| Compound | System | Method | Remark | Electronic energy of the second transition state (Si–Ge bond breaking) with respect to the isolated reactants [kJ/mol] |
|---|---|---|---|---|
| HF2⁻ attack on a Si(GeH3)(SiH3)(OH)-GeH3 cluster representing SiGe with Si–Ge bond rupture in aqueous medium | 3 additional explicit water molecules, 1 M etchant, associative mechanism | ωB97M-V/SMD//B3LYP-D4 | this method missed its lab check; no saddle was found, so a constrained structure stands in for it | -8.8 |